Calculated properties

| compound | symmetry | theory | remark | energy of mixing from MgInAlSe4 and MgInAlS4 in the I-4 structure [meV/atom] |
|---|---|---|---|---|
| triclinic MgInAlSeS₃ | P1, #1 | HSE03 | doubtful: it includes the strain energy of another functional's geometry | 2.392 |